DFT results

Within MACE-MPA-0 (machine-learned potential), Tl2AgInCl6 in P-3m1 is found to have a ΔEf of -1.1 eV atom⁻¹.
SnTi2Sr3O9 in P4/mmm, #123 (uniaxial strain ∥ [100]: -1.2%) was studied in MACE-MPA-0 (machine-learned potential), where its elastic strain energy equals 1.512 meV atom⁻¹ and its σ_uniaxial (tensile > 0) equals -3.213 GPa.
CaCu5-type Ni5La (P = 4 GPa) was studied in vdW-DF, where its density of states within about 0.2 eV of the Fermi energy equals 1.195 states/eV per atom.
hexagonal Gd2O3 in P-3m1 (+2% biaxial strain in the (0001) plane) was studied in r2SCAN, where its magnetic moment equals 2.8 Bohr magnetons per atom.
Sn2SSe3 in P-3m1 (-2% uniaxial strain along [1-100]) was studied in MACE-MPA-0+D3(BJ) (machine-learned potential), where its elastic strain energy equals 2.667 meV atom⁻¹ and its σ_uniaxial (tensile > 0) equals -1.720 GPa.
Within PBEsol, ordered Ga0.25Al0.75As in P-3m1, #164 (-3.6% biaxial strain parallel to (11-20)) is found to have a density of states within about 0.2 eV of the Fermi energy of 0.285 states/eV per atom, an elastic strain energy of 20.54 meV atom⁻¹ and an average in-plane stress (tensile positive) of -5.040 GPa.
Within PET-OMat-S (machine-learned potential), Zn2Ba3As4 in C2/m, #12 is found to have a ΔEf of -0.8 eV atom⁻¹.
hcp Ag in P63/mmc (+2.4% biaxial strain in the (10-10) plane) was studied in SCC-DFTB (tight binding) (remark: without LO-TO splitting), where its highest optical phonon frequency at Γ equals 107 cm^-1.